Simulation summary

| Compound | Space group | Case | Method | Maximum dynamically screened moment of a d shell in the paramagnetic state [μB] | Largest instantaneous d-shell moment m_inst [μB] |
|---|---|---|---|---|---|
| ε-iron monosilicide | - | zinc substitutional on silicon (ZnSi), 1 in 16 | PBEsol+DMFT | 0.599 | 1.752 |
| triclinic Li2TlMnBr6 | No. 2 | (100)-oriented surface, 10.4 Å film | PBEsol+DMFT | 4.179 | 4.266 |